Calculated properties

According to CCSD(T)//PBE0-D3(BJ), the gas-phase reaction PH2(OEt) → PH3 + MeCHO (remark: not checked against measurements) has an enthalpy of reaction at 298 K of 58.8 kJ/mol.
According to PBE0-D3(BJ)//ωB97X-D3(BJ), the gas-phase oxidative addition CoCp(CO) + CH3CH2I → Co(C2H5)CpI(CO) (remark: the same calculation in ωB97M-V missed its lab check on transition metals' reaction enthalpies) has a ΔH$_{rxn}$ at 298 K of -68.5 kJ/mol.
According to r²SCAN-D4//ωB97X-D3(BJ), the gas-phase reaction MoCp2 + HOSiH2OSiH2OH → MoH(OSiH2OSiH2OH)Cp2 (second reactant: a molecular model of a pair of neighbouring silanols; surface modeled: silica) (remark: not checked against measurements) has a ΔH$_{rxn}$ at 298 K of -145.6 kJ/mol.
According to ωB97M-V//ωB97X-D3(BJ), the gas-phase reaction Si(CH3)2(N(CH3)2)2 + cyclo[OSiH2OSiH2OSiH2] → Si(CH3)2(N(CH3)2)(OSiH2OSiH2OSiH2N(CH3)2) (second reactant: a molecular model of a siloxane ring of three Si; surface modeled: silica) (remark: not checked against measurements) has a ΔH$_{rxn}$ at 298 K of -55.4 kJ/mol, a Gibbs free energy of reaction at 100 °C and 1 bar of 7.5 kJ/mol, a Gibbs free energy of reaction at 200 °C and 1 bar of 24.9 kJ/mol, a Gibbs free energy of reaction at 300 °C and 1 bar of 42.2 kJ/mol and a Gibbs free energy of reaction at 400 °C and 1 bar of 59.4 kJ/mol.
At the PBE0-D3(BJ)//ωB97X-D3(BJ) level, the gas-phase protolysis TiI4 + CH3OH → Ti(CH3O)I3 + HI (remark: the same calculation in ωB97M-V missed its lab check on transition metals' reaction enthalpies) shows a ΔH$_{rxn}$ at 298 K of -22.8 kJ/mol.
According to PW6B95-D3(BJ)//ωB97X-D3(BJ), the vapor-phase conversion of MoF5 and AlCl3 into MoClF4 and AlCl2F by exchange of ligands (remark: not checked against measurements) has a ΔH$_{rxn}$ at 298 K of -30.1 kJ/mol.
At the PBE0-D3(BJ) level, the gas-phase reaction RuF5 + SiH4 → RuHF4 + SiH3F (remark: not checked against measurements) shows an enthalpy of reaction at 298 K of -190.9 kJ/mol and a ΔS(298 K, 1 bar) for the reaction of 15 J/(mol K).
According to CCSD(T)//PBE0-D3(BJ), the gas-phase reaction Ta(CH3O)5 → TaO(CH3O)4 + CH3 (remark: not checked against measurements) has an enthalpy of reaction at 298 K of 367.1 kJ/mol.
At the PBE0-D3(BJ) level, the gas-phase reaction TeH(tBu) → Te + isobutane (remark: not checked against measurements; spin-orbit coupling is treated only roughly) shows an enthalpy of reaction at 298 K of 79.4 kJ/mol and a ΔS(298 K, 1 bar) for the reaction of 115 J/(mol K).
At the ωB97M-V//ωB97X-D3(BJ) level, the vapor-phase conversion of AlCl3 to Al(N(CH3)2)Cl2 by protonolysis with HN(CH3)2 (byproduct HCl) shows a ΔH$_{rxn}$ at 298 K of 50.3 kJ/mol, a Gibbs free energy of reaction at 100 °C and 1 bar of 57.7 kJ/mol, a Gibbs free energy of reaction at 200 °C and 1 bar of 59.8 kJ/mol, a Gibbs free energy of reaction at 300 °C and 1 bar of 61.8 kJ/mol and a Gibbs free energy of reaction at 400 °C and 1 bar of 63.6 kJ/mol.
At the RPBE//PBE0-D3(BJ) level, the gas-phase reaction AlCpCl2 → AlCpCl + Cl (remark: not checked against measurements) shows an enthalpy of reaction at 298 K of 423.3 kJ/mol.
According to ωB97M-V//ωB97X-D3(BJ), the oxidative addition reaction Pt(CH$_3$)$_2$ + SiH$_2$Cl$_2$ → Pt(SiH$_2$Cl)(CH$_3$)$_2$Cl in the gas phase (remark: this method missed its lab check on transition metals' reaction enthalpies) has a ΔH$_{rxn}$ at 298 K of -81.1 kJ/mol, a Gibbs free energy of reaction at 100 °C and 1 bar of -21.1 kJ/mol, a Gibbs free energy of reaction at 200 °C and 1 bar of -3.9 kJ/mol, a Gibbs free energy of reaction at 300 °C and 1 bar of 13.1 kJ/mol and a Gibbs free energy of reaction at 400 °C and 1 bar of 30.2 kJ/mol.
According to PBE0-D3(BJ), the gas-phase reaction SiMe3Cl + H2O → SiMe2Cl(OH) + CH4 has an enthalpy of reaction at 298 K of -96.9 kJ/mol and a ΔS(298 K, 1 bar) for the reaction of 5 J/(mol K).
According to ωB97M-V//PBE0-D3(BJ), the gas-phase reaction Al(iPr-amd)(C2H5)2 → Al(iPr-amd)(C2H5) + C2H5 (iPr-amd: N,N'-diisopropylacetamidinate) (remark: not checked against measurements) has an enthalpy of reaction at 298 K of 349.8 kJ/mol.
At the RPBE//PBE0-D3(BJ) level, the gas-phase reaction Al(CH3CH(CH2)CH3)2(iPr-amd) → Al(CH3CH(CH2)CH3)(iPr-amd)(CH3) + CH3CHCH2 (iPr-amd: N,N'-diisopropylacetamidinate) (remark: not checked against measurements) shows an enthalpy of reaction at 298 K of 28.1 kJ/mol.
At the ωB97M-V//ωB97X-D3(BJ) level, the ligand redistribution SnCl$_4$(g) + AlH(CH$_3$)$_2$(g) → SnHCl$_3$(g) + Al(CH$_3$)$_2$Cl(g) (remark: not checked against measurements) shows a ΔH$_{rxn}$ at 298 K of -104.9 kJ/mol, a Gibbs free energy of reaction at 100 °C and 1 bar of -109.7 kJ/mol, a Gibbs free energy of reaction at 200 °C and 1 bar of -111.2 kJ/mol, a Gibbs free energy of reaction at 300 °C and 1 bar of -112.7 kJ/mol and a Gibbs free energy of reaction at 400 °C and 1 bar of -114.3 kJ/mol.